Simulation summary

## Cu2 Ge1 S2 Te1 (Cc)
hybrid DFT (HSE06) results
volume per atom: 21.2 A^3/atom

## Ba8Sr8Ti15GeO48 (I4mm)
r²SCANh results
volume per atom: 12.3 A^3/atom

## O32 W1 Zr15 (I-42m)
DFT (r2SCAN) results
volume per atom: 11.2 A^3/atom

## Nd5BiTe4 (Immm)
r²SCAN+rVV10 results
volume per atom: 32.3 A^3/atom